DFT results

When cubic perovskite SrNbO3 is calculated with DFT (PBE), the DOS within ~0.2 eV of E_F is 0.230 states/eV per atom.

We ran HSEsol on a sheet of CrBr3 and found that its electron affinity (EA) is 4.6 eV.

We ran PBE+D3(BJ) on L-SbOF (Pnma) and found that its lowest zone-center optical phonon frequency (negative if imaginary) is 38.99 1/cm, its ε_∞ (isotropic average) is 4.179 and its directionally averaged long-wavelength refractive index is 2.044.

When L12 Au3Ni (Pm-3m, no. 221) is calculated with DFT (PBEsol) (remark: doubtful), the volume is 15 A^3/atom.